Calculated properties

r2SCAN meta-GGA predicts that a dangling bond on a Ge atom bound to three Si atoms in the vicinity of the unstrained Si$_{0.75}$Ge$_{0.25}$(001)–SiO$_2$ interface (0.5 Å into the Si0.75Ge0.25 from interface 2, total charge 0, reaction: Ge• + H2 → Ge-H + H) (remark: one path at one site in one model; the end was held apart, and is no minimum; the same calculation in HSE06 missed its lab check) has a ΔE$_{rxn}$ of 1.43 eV.
RPBE gives a Si dangling bond (backed by three Si, a centre of the Pb family) near the interface of SiO2 on Si(110) (0.9 Å into the Si from interface 1, total charge 0, reaction: Si• + NH3 → Si-NH2 + H) (remark: one path at one site in one model; the released atom ends up bonded, not free; an end point may not be fully relaxed; the path dips below its start; not checked against measurements) a ΔE$_{rxn}$ of 0.19 eV.
HISS predicts that an O vacancy near the interface of Al2O3 on Al0.25Ga0.75N(0001) (0.8 Å into the amorphous Al2O3 from interface 1, the Ga face, (0001), of Al0.25Ga0.75N against Al2O3, total charge 0, reaction: the O vacancy + H2 → 2 H on its cations) (remark: one path at one site in one model; an end point may not be fully relaxed; the path dips below its end; the products have a lower arrangement; not checked against measurements) has a ΔE$_{rxn}$ of -0.44 eV.
HISS gives a regular Ga-O bond near the interface of amorphous Al2O3 on β-Ga2O3(-201) (1.8 Å into the β-Ga2O3 from interface 1, total charge 0, reaction: Ga-O + H2 → Ga-H + H-O) (remark: one path at one site in one model; the reactants have a lower arrangement; the products have a lower arrangement; not checked against measurements) a ΔE$_{rxn}$ of 0.90 eV.